DFT results

PBEsol on rescaled r²SCAN geometries predicts that a free-standing 1.32 nm diameter [100] nanowire of Au (Fm-3m) (32 atoms per repeat, 300 K, current along the wire) (remark: not checked against measurements) has a ballistic conductance of 13.3 G₀, a ballistic conductance per cross-sectional area of 0.774 ×10¹⁵ S/m², a ratio to the bulk's ballistic conductance per area of 0.876 and a ratio to the bulk's conductivity (at the same constant relaxation time) of 0.700.
PBEsol on rescaled r²SCAN geometries predicts that a free-standing 1.71 nm diameter [110] nanowire of cubic molybdenum (Im$\bar{3}$m, cubic) (65 atoms/cell, 300 K, I ∥ wire axis) (remark: not checked against measurements; the k-mesh may miscount a channel) has a ballistic conductance (Fermi level shifted by -0.2 eV) of 12.0 G₀, a ballistic conductance (Fermi level shifted by -0.1 eV) of 15.7 G₀, a ballistic conductance (Fermi level shifted by +0.1 eV) of 15.2 G₀ and a ballistic conductance (Fermi level shifted by +0.2 eV) of 15.5 G₀.
PBEsol + non-self-consistent spin-orbit coupling on rescaled r²SCAN geometries gives a free-standing 1.51 nm diameter [110] nanowire of Ag (Fm-3m) (30 atoms per repeat, 300 K, current along the wire) (remark: not checked against measurements) a ballistic conductance of 21.7 G₀, a ballistic conductance per cross-sectional area of 0.966 ×10¹⁵ S/m², a ratio to the bulk's ballistic conductance per area of 1.04 and a ratio to the bulk's conductivity (at the same constant relaxation time) of 0.906.
RPBE on rescaled r²SCAN geometries gives a free-standing 0.95 nm diameter [10-10] nanowire of hexagonal osmium (P6$_{3}$/mmc, hexagonal) (24 atoms/cell, 300 K, I ∥ wire axis) (remark: not checked against measurements; functionals differ widely on its moments) a ballistic conductance (Fermi level shifted by -0.2 eV) of 5.72 G₀, a ballistic conductance (Fermi level shifted by -0.1 eV) of 5.51 G₀, a ballistic conductance (Fermi level shifted by +0.1 eV) of 6.40 G₀ and a ballistic conductance (Fermi level shifted by +0.2 eV) of 6.02 G₀.
RPBE on rescaled r²SCAN geometries predicts that a free-standing 0.92 nm diameter [2-1-10] nanowire of hexagonal tantalum mononitride (P$\bar{6}$m2, hexagonal) (18 atoms/cell, cell formula Ta$_{9}$N$_{9}$, 300 K, I ∥ wire axis) (remark: not checked against measurements; functionals differ widely on its moments; another spin state competes) has a ballistic conductance of 4.14 G₀, a ballistic conductance per cross-sectional area of 0.477 ×10¹⁵ S/m², a ratio to the bulk's ballistic conductance per area of 11.5, a ratio to the bulk's conductivity (at the same constant relaxation time) of 11.6 and a share of the ballistic conductance in the majority spin channel of 40 %.
DFT (r2SCAN) gives a free-standing 0.76 nm diameter [0001] nanowire of hexagonal molybdenum monophosphide (P$\bar{6}$m2, hexagonal) (10 atoms/cell, cell formula Mo$_{5}$P$_{5}$, 300 K, I ∥ wire axis) (remark: not checked against measurements; magnetic here, unlike the bulk, perhaps spuriously; functionals differ widely on its moments; another spin state competes) a ballistic conductance of 3.36 G₀, a ballistic conductance per cross-sectional area of 0.574 ×10¹⁵ S/m², a ratio to the bulk's ballistic conductance per area of 0.781, a ratio to the bulk's conductivity (at the same constant relaxation time) of 0.576 and a share of the ballistic conductance in the majority spin channel of 55 %.
RPBE on rescaled r²SCAN geometries predicts that a free-standing 0.97 nm diameter [10-10] nanowire of WC (P-6m2) (36 atoms per repeat, as W18C18, 300 K, current along the wire) (remark: not checked against measurements; a slightly lower magnetic state may exist) has a ballistic conductance (Fermi level shifted by -0.2 eV) of 3.28 G₀, a ballistic conductance (Fermi level shifted by -0.1 eV) of 1.69 G₀, a ballistic conductance (Fermi level shifted by +0.1 eV) of 3.55 G₀ and a ballistic conductance (Fermi level shifted by +0.2 eV) of 2.74 G₀.
r²SCAN on rescaled PBEsol geometries predicts that a free-standing 1.74 nm diameter [100] nanowire of cubic cobalt monoaluminide (Pm$\bar{3}$m, cubic) (60 atoms/cell, cell formula Al$_{30}$Co$_{30}$, 300 K, I ∥ wire axis) (remark: not checked against measurements; the k-mesh may miscount a channel) has a ballistic conductance of 14.4 G₀, a ballistic conductance per cross-sectional area of 0.467 ×10¹⁵ S/m², a ratio to the bulk's ballistic conductance per area of 1.12, a ratio to the bulk's conductivity (at the same constant relaxation time) of 0.913 and a share of the ballistic conductance in the better-conducting spin channel of 50 %.
RPBE on rescaled r²SCAN geometries gives a free-standing 0.57 nm diameter [110] nanowire of IrAl (Pm-3m) (8 atoms per repeat, as Al4Ir4, 300 K, current along the wire) (remark: not checked against measurements) a ballistic conductance (Fermi level shifted by -0.2 eV) of 2.26 G₀, a ballistic conductance (Fermi level shifted by -0.1 eV) of 1.23 G₀, a ballistic conductance (Fermi level shifted by +0.1 eV) of 1.82 G₀ and a ballistic conductance (Fermi level shifted by +0.2 eV) of 3.70 G₀.
RPBE on rescaled r²SCAN geometries predicts that a free-standing 1.03 nm diameter [100] nanowire of cubic aluminium (Fm$\bar{3}$m, cubic) (21 atoms/cell, 300 K, I ∥ wire axis) (remark: not checked against measurements) has a ballistic conductance of 16.0 G₀, a ballistic conductance per cross-sectional area of 1.43 ×10¹⁵ S/m², a ratio to the bulk's ballistic conductance per area of 0.938 and a ratio to the bulk's conductivity (at the same constant relaxation time) of 0.684.
RPBE on rescaled r²SCAN geometries predicts that a free-standing 0.65 nm diameter [100] nanowire of cubic cobalt monosilicide (P2$_{1}$3, cubic) (14 atoms/cell, cell formula Co$_{7}$Si$_{7}$, 300 K, I ∥ wire axis) (remark: not checked against measurements; partly reconstructed from the ideal cut) has a ballistic conductance (Fermi level shifted by -0.2 eV) of 2.36 G₀, a ballistic conductance (Fermi level shifted by -0.1 eV) of 3.13 G₀, a ballistic conductance (Fermi level shifted by +0.1 eV) of 2.54 G₀ and a ballistic conductance (Fermi level shifted by +0.2 eV) of 1.48 G₀.
PBEsol on rescaled r²SCAN geometries predicts that a free-standing 0.95 nm diameter [110] nanowire of cubic scandium trialuminide (Pm$\bar{3}$m, cubic) (24 atoms/cell, cell formula Al$_{18}$Sc$_{6}$, 300 K, I ∥ wire axis) (remark: not checked against measurements) has a ballistic conductance (Fermi level shifted by -0.2 eV) of 3.80 G₀, a ballistic conductance (Fermi level shifted by -0.1 eV) of 5.77 G₀, a ballistic conductance (Fermi level shifted by +0.1 eV) of 3.48 G₀ and a ballistic conductance (Fermi level shifted by +0.2 eV) of 3.99 G₀.
PBEsol on rescaled r²SCAN geometries gives a free-standing 1.03 nm diameter [001] nanowire of tetragonal tungsten silicide (I4/mmm, tetragonal) (48 atoms/cell, cell formula W$_{16}$Si$_{32}$, 300 K, I ∥ wire axis) (remark: not checked against measurements) a ballistic conductance of 6.28 G₀, a ballistic conductance per cross-sectional area of 0.590 ×10¹⁵ S/m², a ratio to the bulk's ballistic conductance per area of 3.92 and a ratio to the bulk's conductivity (at the same constant relaxation time) of 2.27.
DFT (r2SCAN) gives a free-standing 0.59 nm diameter [001] nanowire of orthorhombic iridium monosilicide (Pnma, orthorhombic) (12 atoms/cell, cell formula Ir$_{6}$Si$_{6}$, 300 K, I ∥ wire axis) (remark: not checked against measurements; partly reconstructed from the ideal cut; magnetic here, unlike the bulk, perhaps spuriously; its moments gain little, and may vanish with more k-points) a ballistic conductance of 2.21 G₀, a ballistic conductance per cross-sectional area of 0.632 ×10¹⁵ S/m², a ratio to the bulk's ballistic conductance per area of 1.99, a ratio to the bulk's conductivity (at the same constant relaxation time) of 3.08 and a share of the ballistic conductance in the majority spin channel of 55 %.
PBEsol + non-self-consistent spin-orbit coupling on rescaled r²SCAN geometries gives a free-standing 0.58 nm diameter [010] nanowire of orthorhombic rhodium monosilicide (Pnma, orthorhombic) (6 atoms/cell, cell formula Rh$_{3}$Si$_{3}$, 300 K, I ∥ wire axis) (remark: not checked against measurements) a ballistic conductance (Fermi level shifted by -0.2 eV) of 2.02 G₀, a ballistic conductance (Fermi level shifted by -0.1 eV) of 2.00 G₀, a ballistic conductance (Fermi level shifted by +0.1 eV) of 1.74 G₀ and a ballistic conductance (Fermi level shifted by +0.2 eV) of 2.48 G₀.
RPBE on rescaled r²SCAN geometries predicts that a free-standing 1.19 nm diameter [100] nanowire of NiSi (Pnma) (48 atoms per repeat, as Ni24Si24, 300 K, current along the wire) (remark: not checked against measurements) has a ballistic conductance of 4.42 G₀, a ballistic conductance per cross-sectional area of 0.297 ×10¹⁵ S/m², a ratio to the bulk's ballistic conductance per area of 0.467 and a ratio to the bulk's conductivity (at the same constant relaxation time) of 0.192.
PBEsol on rescaled r²SCAN geometries gives a free-standing 0.76 nm diameter [100] nanowire of W (Im-3m) (9 atoms per repeat, 300 K, current along the wire) (remark: not checked against measurements) a ballistic conductance (Fermi level shifted by -0.2 eV) of 10.0 G₀, a ballistic conductance (Fermi level shifted by -0.1 eV) of 12.2 G₀, a ballistic conductance (Fermi level shifted by +0.1 eV) of 11.2 G₀ and a ballistic conductance (Fermi level shifted by +0.2 eV) of 10.5 G₀.
PBEsol on rescaled r²SCAN geometries gives a free-standing 0.47 nm diameter [10-10] nanowire of hexagonal ruthenium metal (P6$_{3}$/mmc, hexagonal) (6 atoms/cell, 300 K, I ∥ wire axis) (remark: not checked against measurements) a ballistic conductance of 2.97 G₀, a ballistic conductance per cross-sectional area of 1.34 ×10¹⁵ S/m², a ratio to the bulk's ballistic conductance per area of 0.948, a ratio to the bulk's conductivity (at the same constant relaxation time) of 0.480 and a share of the ballistic conductance in the majority spin channel of 33 %.
RPBE on rescaled r²SCAN geometries gives a free-standing 0.64 nm diameter [001] nanowire of orthorhombic dinickel silicide (Pnma, orthorhombic) (21 atoms/cell, cell formula Ni$_{14}$Si$_{7}$, 300 K, I ∥ wire axis) (remark: not checked against measurements; very sensitive to the Fermi level) a ballistic conductance (Fermi level shifted by -0.2 eV) of 3.62 G₀, a ballistic conductance (Fermi level shifted by -0.1 eV) of 3.16 G₀, a ballistic conductance (Fermi level shifted by +0.1 eV) of 3.44 G₀ and a ballistic conductance (Fermi level shifted by +0.2 eV) of 2.74 G₀.
DFT (r2SCAN) predicts that a free-standing 0.46 nm diameter [100] nanowire of tetragonal moly disilicide (I4/mmm, tetragonal) (4 atoms/cell, cell formula Mo$_{2}$Si$_{2}$, 300 K, I ∥ wire axis) (remark: not checked against measurements; magnetic here, unlike the bulk, perhaps spuriously; functionals differ widely on its moments; another spin state competes) has a ballistic conductance of 1.78 G₀, a ballistic conductance per cross-sectional area of 0.825 ×10¹⁵ S/m², a ratio to the bulk's ballistic conductance per area of 7.62, a ratio to the bulk's conductivity (at the same constant relaxation time) of 12.7 and a share of the ballistic conductance in the majority spin channel of 28 %.
PBEsol on rescaled r²SCAN geometries predicts that a free-standing 0.82 nm diameter [001] nanowire of TiSi (Pnma) (18 atoms per repeat, as Ti9Si9, 300 K, current along the wire) (remark: not checked against measurements; very sensitive to the Fermi level) has a ballistic conductance of 1.75 G₀, a ballistic conductance per cross-sectional area of 0.257 ×10¹⁵ S/m², a ratio to the bulk's ballistic conductance per area of 1.05, a ratio to the bulk's conductivity (at the same constant relaxation time) of 0.477 and a share of the ballistic conductance in the majority spin channel of 40 %.
DFT (r2SCAN) gives a free-standing 0.62 nm diameter [001] nanowire of PtSi (Pnma) (12 atoms per repeat, as Pt6Si6, 300 K, current along the wire) (remark: not checked against measurements; partly reconstructed from the ideal cut; gapped, so only thermal carriers conduct and the value is very unsure) a ballistic conductance of 0.121 G₀, a ballistic conductance per cross-sectional area of 0.0308 ×10¹⁵ S/m², a ratio to the bulk's ballistic conductance per area of 0.0788 and a ratio to the bulk's conductivity (at the same constant relaxation time) of 0.0146.
RPBE on rescaled r²SCAN geometries gives a free-standing 0.49 nm diameter [110] nanowire of cubic ruthenium monoaluminide (Pm$\bar{3}$m, cubic) (6 atoms/cell, cell formula Al$_{3}$Ru$_{3}$, 300 K, I ∥ wire axis) (remark: not checked against measurements; partly reconstructed from the ideal cut; functionals differ widely on its moments; its moments gain little, and may vanish with more k-points; another spin state competes) a ballistic conductance of 1.15 G₀, a ballistic conductance per cross-sectional area of 0.461 ×10¹⁵ S/m², a ratio to the bulk's ballistic conductance per area of 0.348, a ratio to the bulk's conductivity (at the same constant relaxation time) of 0.203 and a share of the ballistic conductance in the majority spin channel of 55 %.
RPBE on rescaled r²SCAN geometries gives a free-standing 0.48 nm diameter [110] nanowire of RuSi (Pm-3m) (6 atoms per repeat, as Ru3Si3, 300 K, current along the wire) (remark: not checked against measurements; gapped, so only thermal carriers conduct and the value is very unsure) a ballistic conductance of 0.315 G₀, a ballistic conductance per cross-sectional area of 0.132 ×10¹⁵ S/m², a ratio to the bulk's ballistic conductance per area of 0.300 and a ratio to the bulk's conductivity (at the same constant relaxation time) of 0.0559.